Task: estimate the RPBE//rev-vdW-DF2 result for the elementary step CH₂CH* + * → C₂H₂* + H* on θ-CuAl₂(001) with Al termination.
Answer: activation barrier relative to the adsorbed reactant 1.26 eV

Task: estimate the optB88-vdW//rev-vdW-DF2 result for the surface reaction MoF₂_ads → MoF_ads + F_ads on single-crystal Mo(110) (remark: the same calculation in rev-vdW-DF2 missed its lab check).
Answer: activation barrier relative to the adsorbed reactant 0.93 eV